Task: estimate the RPBE result for off-center B on W's site in WSi2 (I4/mmm) (remark: not checked against measurements; only metastable, as the same atoms are lower as a pair).
Answer: ΔE_f relative to the most stable B site (Si-rich limit set by E_f = 0 for a native defect) 0.36 eV